Fe4Pt3Ni5 (Amm2), neutral vacancy on the Pt sublattice (next to 6 Fe and 6 Ni), 24-atom cell, μi = μi(pure element) by HSE (remark: doubtful: it includes the strain energy of another functional's geometry) -> formation enthalpy 2.73 eV
La3Rh2PtSn3 (P31m), neutral vacancy on the Sn sublattice, 27-atom cell, μi = μi(pure element) by GGA-PBEsol -> formation enthalpy 2.51 eV